Calculated properties

trigonal Fe2Si3 (P-3m1, #164) | GGA-PBEsol | shear modulus 112 GPa | modulus of elasticity in tension 287 GPa
TlSc4S3 (P63/mmc) | r²SCAN | shear modulus 51 GPa | modulus of elasticity in tension 129 GPa
orthorhombic GaVO4 (gallium vanadate) (Cmcm, #63) | r2SCAN+U | shear modulus 63 GPa | modulus of elasticity in tension 160 GPa
cubic Ga2Mn6N (Fm-3m, #225) | r²SCAN | shear modulus 68 GPa | modulus of elasticity in tension 158 GPa
Th2ZnGa3 (Fmmm) | GGA-PBEsol | shear modulus 70 GPa | modulus of elasticity in tension 171 GPa
tetragonal HfSrN2 (P4/nmm, #129) | r²SCAN | shear modulus 47 GPa | modulus of elasticity in tension 126 GPa
triclinic Ga2Mn (P-1, #2) | r²SCAN | shear modulus 26 GPa | modulus of elasticity in tension 71 GPa
MgPd6Si4 (P-6m2) | r²SCAN | shear modulus 41 GPa | modulus of elasticity in tension 113 GPa
Pu2ZnBi4 (P-4m2) | r²SCAN | shear modulus 29 GPa | modulus of elasticity in tension 74 GPa
tetragonal Pd2BaGeAs (I4/mmm, #139) | r²SCAN | shear modulus 36 GPa | modulus of elasticity in tension 94 GPa
orthorhombic VCeN2 (Pmmn, #59) | r²SCAN | shear modulus 118 GPa | modulus of elasticity in tension 296 GPa
cubic ordered Mg0.5Zn0.5Ag (Fm-3m, #225) | r²SCAN | shear modulus 28 GPa | modulus of elasticity in tension 77 GPa
tetragonal Al2Cd5Te8 (I-4m2, #119) | r2SCAN+rVV10 | shear modulus 15 GPa | modulus of elasticity in tension 40 GPa
orthorhombic YNa5O4 (Immm, #71) | r2SCAN+rVV10 | shear modulus 40 GPa | modulus of elasticity in tension 99 GPa
monoclinic Mo2Ta2C3 (C2/m, #12) | r²SCAN | shear modulus 143 GPa | modulus of elasticity in tension 360 GPa
double perovskite MoFeCa2O6 | r²SCAN | shear modulus 83 GPa | modulus of elasticity in tension 215 GPa